Compound	Symmetry	Functional	Computed lowest direct bandgap [eV]
rhombohedral SbInF6	R-3	M06	5.448